Calculated properties

PBEsol gives Ti3W2Zn in Cmmm an aggregate compressional wave velocity V<sub>P</sub> of 4.901 km s⁻¹, a speed of sound (shear waves, polycrystal) of 2.414 km s⁻¹ and an elastic-constant Debye temperature T<sub>D</sub> of 324.8 K.

PBEsol predicts that Mg<sub>2</sub>Si<sub>2</sub>PSb<sub>2</sub>As in C2, no. 5 has an aggregate compressional wave velocity V<sub>P</sub> of 4.802 km s⁻¹, a speed of sound (shear waves, polycrystal) of 2.502 km s⁻¹ and an elastic-constant Debye temperature T<sub>D</sub> of 283.0 K.

MACE-MPA-0 (machine-learned potential) gives Ba<sub>2</sub>YPdO<sub>6</sub> in Fm-3m, no. 225 an aggregate compressional wave velocity V<sub>P</sub> of 5.462 km s⁻¹, a speed of sound (shear waves, polycrystal) of 2.972 km s⁻¹ and an elastic-constant Debye temperature T<sub>D</sub> of 398.6 K.

EAM (force field) predicts that TaPtCu<sub>4</sub> in F-43m, no. 216 has an aggregate compressional wave velocity V<sub>P</sub> of 4.464 km s⁻¹, a speed of sound (shear waves, polycrystal) of 2.207 km s⁻¹ and an elastic-constant Debye temperature T<sub>D</sub> of 315.3 K.

r2SCAN gives La<sub>6</sub>Ga<sub>2</sub>NO in Fm-3m, no. 225 an aggregate compressional wave velocity V<sub>P</sub> of 4.430 km s⁻¹, a speed of sound (shear waves, polycrystal) of 2.547 km s⁻¹ and an elastic-constant Debye temperature T<sub>D</sub> of 286.1 K.

PET-OMat-S (machine-learned potential) gives LaCd<sub>2</sub> in Fd-3m, no. 227 an aggregate compressional wave velocity V<sub>P</sub> of 3.125 km s⁻¹, a speed of sound (shear waves, polycrystal) of 1.532 km s⁻¹ and an elastic-constant Debye temperature T<sub>D</sub> of 171.5 K.

PBEsol predicts that Zr<sub>2</sub>FeHg in P4/mmm, no. 123 has an aggregate compressional wave velocity V<sub>P</sub> of 3.925 km s⁻¹, a speed of sound (shear waves, polycrystal) of 1.508 km s⁻¹ and an elastic-constant Debye temperature T<sub>D</sub> of 193.5 K.

PBEsol predicts that CsRbAu<sub>2</sub>Te<sub>2</sub>Se<sub>4</sub> in C2, no. 5 has an aggregate compressional wave velocity V<sub>P</sub> of 2.160 km s⁻¹, a speed of sound (shear waves, polycrystal) of 1.156 km s⁻¹ and an elastic-constant Debye temperature T<sub>D</sub> of 122.3 K.

PBEsol predicts that LiSc<sub>3</sub>Pd<sub>4</sub> in Im-3m, no. 229 has an aggregate compressional wave velocity V<sub>P</sub> of 4.587 km s⁻¹, a speed of sound (shear waves, polycrystal) of 2.021 km s⁻¹ and an elastic-constant Debye temperature T<sub>D</sub> of 266.8 K.

r2SCAN gives Co<sub>4</sub>Al<sub>5</sub>Si<sub>3</sub> in P-43m, no. 215 an aggregate compressional wave velocity V<sub>P</sub> of 7.083 km s⁻¹, a speed of sound (shear waves, polycrystal) of 3.591 km s⁻¹ and an elastic-constant Debye temperature T<sub>D</sub> of 499.8 K.

PBEsol predicts that KNaIn<sub>2</sub>I<sub>3</sub>Br in Pm, no. 6 has an aggregate compressional wave velocity V<sub>P</sub> of 2.372 km s⁻¹, a speed of sound (shear waves, polycrystal) of 1.216 km s⁻¹ and an elastic-constant Debye temperature T<sub>D</sub> of 120.9 K.

PBEsol gives Sr<sub>2</sub>Mg<sub>2</sub>Pd<sub>2</sub>Sn<sub>3</sub>Ge in C2, no. 5 an aggregate compressional wave velocity V<sub>P</sub> of 3.912 km s⁻¹, a speed of sound (shear waves, polycrystal) of 2.014 km s⁻¹ and an elastic-constant Debye temperature T<sub>D</sub> of 234.6 K.

AM05 predicts that Ba<sub>2</sub>ZnSeO<sub>6</sub> in Fm-3m, no. 225 has an aggregate compressional wave velocity V<sub>P</sub> of 5.431 km s⁻¹, a speed of sound (shear waves, polycrystal) of 2.858 km s⁻¹ and an elastic-constant Debye temperature T<sub>D</sub> of 408.9 K.

PBEsol gives YLu<sub>3</sub>Zn<sub>2</sub>In<sub>2</sub> in P-4m2, no. 115 an aggregate compressional wave velocity V<sub>P</sub> of 3.625 km s⁻¹, a speed of sound (shear waves, polycrystal) of 1.983 km s⁻¹ and an elastic-constant Debye temperature T<sub>D</sub> of 232.9 K.

PET-OMat-S (machine-learned potential) gives half-Heusler ZrRuTe an aggregate compressional wave velocity V<sub>P</sub> of 4.991 km s⁻¹, a speed of sound (shear waves, polycrystal) of 2.849 km s⁻¹ and an elastic-constant Debye temperature T<sub>D</sub> of 341.6 K.

MACE-MPA-0 (machine-learned potential) predicts that RbK2P in Fm-3m has an aggregate compressional wave velocity V<sub>P</sub> of 3.849 km s⁻¹, a speed of sound (shear waves, polycrystal) of 1.970 km s⁻¹ and an elastic-constant Debye temperature T<sub>D</sub> of 208.7 K.